Task: estimate the HSE06 result for F on O's site next to S on O's site in monoclinic HfO2 in P21/c (charge 0, spin 1/2, on the O site with 3 Hf at a mean 2.08 Å and the O site with 3 Hf at a mean 2.08 Å, about C1 symmetry, nucleus: Hf with 5 O at 2.12 to 2.20 Å, 1 F at 2.30 Å and 1 S at 2.40 Å, with the most spin) (remark: hardly checked against measurements for such a metal; this charge is never the stable one; the orbital term is left out, and may be large; the isotropic part lacks core polarization).
Answer: principal component of A(¹⁷⁷Hf) with the smallest absolute value -25.3 MHz, intermediate-magnitude principal value of the ¹⁷⁷Hf hyperfine tensor -37.3 MHz and hafnium-177 hyperfine interaction tensor eigenvalue farthest from zero -51.7 MHz